Simulation summary

β-ZrF4(100) carrying one extra ZrF4 formula unit, reaction Zr* + 4 F* + 4 HCOOH(g) → Zr(HCOO)4(g) + 4 HF(g) at the added Zr atom (originally bonded to 6 F), 1.54 nm² cell
functional: r2SCAN+rVV10
remark: this method missed its lab check on which materials etch
overall reaction energy per atom removed: 2.77 eV